First-principles data

ferroelectric NaNO₂, applied [010]–[100] shear of +2.25% / DFT-r2SCAN (remark: doubtful) / minimum first-shell coordination distance d_min of Na 2.419 Å
NaSbF₆ (space group Fm3̄m, cubic) / DFT-r2SCAN (remark: doubtful) / minimum first-shell coordination distance d_min of Na 2.245 Å / maximum distance from Na to its first-shell neighbors 2.245 Å